First-principles data

Calculations on a neutral Al vacancy (site 2 of 4) in GaAl2N2P (P1) (24-atom cell, from the pure elements) with BLYP (remark: doubtful: it includes the strain energy of another functional's geometry) yield a defect formation energy of 2.96 eV. With vdW-DF-cx, we obtain for Co1 La2 Ni1 O6 (R$\bar{3}$, no. 148) a net magnetic moment μ of 0.25 μB/atom. With WC, we obtain for Sr4Ag (Fmmm) a calculated bandgap of 0.00 eV. Calculations on a neutral I-on-Br antisite (2-fold site) in Zn3AsBr2I (Pm) (28-atom cell, from the pure elements) with DFT-PBEsol yield a defect formation energy of 0.40 eV. Calculations on Ag1 Br4 H2 Rb1 (I222, no. 23) with PET-OMat-S (machine-learned potential) yield a V/N of 30.2 Å^3/atom. Calculations on Fe1 Mg1 Pt1 Rh1 (F$\bar{4}$3m, no. 216) with HISS yield a calculated bandgap of 0.00 eV. With PET-OMat-S (machine-learned potential), we obtain for Y substituting for Sr in SrSnO3 (Imma) (1 in 6) a substitutional energy of -1.05 eV. Calculations on the (010) face of Ag1 I1 In2 Te3 (Cm, no. 8) (11.1 Å thick film) with DFT-HSE06 yield a calculated E$_g$^dir of 1.269 eV. With DD-r2SCANH, we obtain for a substitutional vanadium impurity at the Zr site in Ba1 O3 Zr1 (I4/mcm, no. 140) (1 in every 8 substituted) (remark: doubtful) a calculated largest energy gap near the Fermi level of 3.954 eV. Experimentally, undoped Ba1 O3 Zr1 (cubic perovskite, Pm-3m) has a band gap of 5.3 eV. With DFT-HSE06, we obtain for a substitutional Cu impurity at the Zn site (Cu$_{Zn}$) (8-fold site) in Ca5 Zn3 (Fmmm, no. 69) (1 in every 12 substituted) a density of states N(E) averaged over approximately E$_F$ ± 0.4 eV of 0.651 states/eV per atom. With DFT (LDA), we obtain for CsRbBr2F2 (Cmcm) (remark: doubtful: it includes the strain energy of another functional's geometry) an excess enthalpy over a mechanical mixture of I4/mmm RbBrF and I4/mmm CsBrF of 7.595 meV atom⁻¹. Calculations on a sheet of In2ZrI6 (R-3) (2 layers) with DFT-r2SCAN yield a calculated E$_g$^dir of 1.585 eV. Calculations on a substitutional Bi impurity at the Mg site (Bi$_{Mg}$) in hexagonal MgB$_2$ (4.17% Bi-doped) with DFT-PBEsol yield a density of states N(E) averaged over approximately E$_F$ ± 0.4 eV of 0.226 states/eV per atom. With DFT-r2SCAN, we obtain for Cs1 In1 P2 Zn1 (C2/m, no. 12) a hole effective mass (harmonic mean over directions) of 0.704 m₀. With r2SCAN+rVV10, we obtain for rock-salt HgS (Fm-3m) a reflectance R at λ = 589 nm of 34.31 %, a refractive index at 589 nm of 3.766, a refractive index at 193 nm of 1.092 and a k (193 nm) of 1.423. Measurements on HgS (cinnabar, P3121) find a refractive index of 2.854 (at 589 nm). With DFT (LDA), we obtain for the (101) face of Ba1 Fe2 Si2 (I4/mmm, no. 139) (7.6 Å thick film) a density of states N(E) averaged over approximately E$_F$ ± 0.2 eV of 1.048 states/eV per atom, a spin polarisation of the electronic states near the Fermi level of -29.23 % and a maximum spin magnetic moment on a single atom of 1.820 Bohr magnetons. With DFT-PBEsol, we obtain for the (100) face of Ni1 Zr3 (Cmcm, no. 63) (8.0 Å thick film) a surface energy of 1.95 J/m². With DFT-PBEsol, we obtain for a substitutional Mn impurity at the Al site (Mn$_{Al}$) in 2H delafossite CuAlO$_2$ (1 in every 8 substituted) a total spin magnetic moment of the cell of 4 Bohr magnetons and a maximum spin magnetic moment on a single atom of 3.382 Bohr magnetons. Calculations on the (110) face of La4 Se5 Y1 (I4/mmm, no. 139) (11.9 Å thick film) with DFT-r2SCAN yield a surface energy of 0.55 J/m². With r2SCAN+SOC, we obtain for a substitutional Br impurity at the S site (Br$_{S}$) in Bi1 Pd1 S1 (P2$_1$3, no. 198) (1 in every 8 substituted) (remark: doubtful: it includes the strain energy of another functional's geometry) a substitutional energy of 0.13 eV. With DFT (LDA), we obtain for As1 Ba1 Ca1 F1 (P4/nmm, no. 129) (remark: doubtful: it includes the strain energy of another functional's geometry) a formation energy from the elements of -2.24 eV per atom. Calculations on a substitutional S impurity at the Cl site (S$_{Cl}$) in Br2 Cl4 Rb2 Ti1 (I4/mmm, no. 139) (1 in every 16 substituted) with DFT-HSE06 yield a calculated largest energy gap near the Fermi level of 2.062 eV, a calculated HOMO-LUMO energy gap ΔE$_{HL}$ of 2.062 eV, a total spin magnetic moment of the cell of 1 Bohr magnetons and a maximum spin magnetic moment on a single atom of 0.567 Bohr magnetons. With DFT-HSE06, we obtain for the (100) face of double perovskite Sr$_2$CuWO$_6$ (10.7 Å thick film) a maximum spin magnetic moment on a single atom of 0.744 Bohr magnetons. With DFT-PBEsol, we obtain for neutral Hg on the Cs site (Hg$_{Cs}$) in Br6 Cs2 Hg1 Sn1 (R$\bar{3}$, no. 148) (30-atom cell, chemical potentials of the pure elements) a defect formation energy of 4.12 eV.